## iron cobalt germanide (Fe₃Co₄Ge) in P4/mmm, (101) face, terminated by half a layer of Co over FeGe and, on the other side, terminated by half a layer of Co over 2 Fe
DFT (r2SCAN) results
mean surface energy: 2.59 J/m²
mean tensile surface stress averaged over directions: 2.1 N/m

## Ba-Pd-Sn compound BaPdSn₃ in I4mm, (101) face, terminated by Sn over Pd and, on the other side, terminated by Ba over Sn and Sn
DFT (r2SCAN) results
mean surface energy: 0.77 J/m²
mean tensile surface stress averaged over directions: 0.8 N/m

## zirconium niobium oxide (ZrNbO₄) in I4₁md, (101) face, terminated by O over NbO₂, O and Nb and, on the other side, terminated by Zr over O
DFT (r2SCAN) results
mean surface energy: 1.48 J/m²
mean tensile surface stress averaged over directions: 1.7 N/m

## Ta-Nb-Mn compound TaNb₂Mn₃ in P4/mmm, (001) face, terminated by Nb over Mn and Nb and, on the other side, terminated by Mn over Ta
DFT (r2SCAN) results
mean surface energy: 3.63 J/m²
mean tensile surface stress averaged over directions: 2.6 N/m